Calculated properties

CuNb2 (I4/mcm, tetragonal), (101) surface, 13.3 Å thick film by r2SCAN → E_vac − EF 4.13 eV
Ge3HfPd3Sc2 (Amm2, orthorhombic), (010) surface, 5.8 Å thick film by HSE06 → E_vac − EF 3.59 eV